Calculated properties

| compound | space group | system | theory | remark | conduction-band effective mass [m0] |
|---|---|---|---|---|---|
| Co2 Ge1 Nb2 Si1 | P-4m2 | +2.4% strain along [001], no Poisson relaxation | MS-PBEl | doubtful | 0.23 |
| C5H4N2O3Te2 | P-1 | - | r²SCAN+D3(BJ) | doubtful | 2.19 |
| C7H3IN4 | P21 | at 4.5 GPa | optB86b-vdW | doubtful | 2.92 |
| As1 Be1 Ca1 H1 | P3m1 | - | PBEsol+D3(BJ) | - | 0.66 |
| Sr3Y2MoO9 | P-3m1 | - | revTPSS | - | 0.77 |
| Ge3 O8 Sn1 | C2/m | uniaxial strain ∥ [100]: -2% | r2SCAN | - | 0.24 |
| strontium lead oxide (SrPbO3) | Imma | - | r2SCAN | - | 0.42 |
| ScBiH2ClI3 | P3m1 | - | LDA | - | 0.74 |